[vdW-DF-C09] Y2Rh5As2 in P4/mmm, nickel atom occupying a rhodium lattice site (Ni(Rh)) (14-fold site), site fraction 1/20: density of states within about 0.4 eV of the Fermi level = 0.536 states/eV per atom
[rev-vdW-DF2] Ti4PdS8 in C2/m: density of states within about 0.4 eV of the Fermi level = 0.380 states/eV per atom
[DFT-PBEsol] SnTaNbO6 in Cm, (010) facet, 7.7 Å thick film: calculated band gap = 2.28 eV
[DFT (LDA)] TlHF2 in I4/mcm, (100) facet, 5.9 Å thick film (remark: doubtful: it includes the strain energy of another functional's geometry): surface energy = 0.24 J/m²
[DFT-HSE06] K2H2AlOF5 in Cmcm, mercury atom occupying an aluminum lattice site (Hg(Al)), site fraction 1/4: lattice constant a = 9.654 Å, lattice constant b = 8.057 Å, lattice constant c = 7.903 Å, mean distance from the doped site to its 6 nearest neighbours = 2.156 Å, change in volume per atom = 5.565 %
[DFT-r2SCAN] Mg5Sc3 in Cmmm, neutral missing magnesium atom (V(Mg)) (site 3 of 3), supercell of 32 atoms: mean outward shift of the defect site's first shell of neighbours = -0.050 Å, largest shift of a host atom = 0.425 Å
[MVS] Fe2Co3Ge in P-3m1: density of states within about 0.2 eV of the Fermi level = 0.250 states/eV per atom, spin polarisation near the Fermi level = 11.80 %, largest spin moment on one atom = 3.087 μB
[r²SCAN+D3(BJ)] Cs2SnBrI3 in Immm, (100) facet, 11.5 Å thick film: calculated smallest direct gap = 1.488 eV
[PBEsol+DMFT] 6H-BaFeO3: largest lasting moment of a d shell in the paramagnet = 4.424 μB, largest instantaneous moment of a d shell = 4.488 μB
[DFT-HSE06] Nb2WMo8 in C2/m, (001) facet, 6.8 Å thick film (remark: doubtful: it includes the strain energy of another functional's geometry): surface energy = 3.48 J/m²
[r²SCAN+rVV10] technetium tribromide in Pmmn, neutral missing bromine atom (V(Br)) (site 1 of 4), supercell of 32 atoms: mean outward shift of the defect site's first shell of neighbours = -0.120 Å, largest shift of a host atom = 0.307 Å
[DFT-HSE06] HfSnGe2O8 in Cmmm, nitrogen atom occupying an oxygen lattice site (N(O)) (next to 2 Ge and 1 Hf), site fraction 1/32: lattice constant a = 6.477 Å, lattice constant b = 6.612 Å, lattice constant c = 6.078 Å, mean distance from the doped site to its 3 nearest neighbours = 2.044 Å, change in volume per atom = 0.600 %
[HISS+SOC] SrPdSb in P-6m2, (11-20) facet, 4.5 Å thick film: density of states within about 0.2 eV of the Fermi level = 0.553 states/eV per atom
[DFT-PBEsol] MgVO3 in Cmcm, indium atom occupying a vanadium lattice site (In(V)), site fraction 1/6: substitution energy = 3.54 eV
[HISS] Cs4RhO4 in C2/m, (010) surface, 6.6 Å film: calculated band gap = 2.64 eV
[MS0] BaSrLaTaO6 in Cm (remark: doubtful): hole mass (harmonic mean over directions) = 3.435 m_e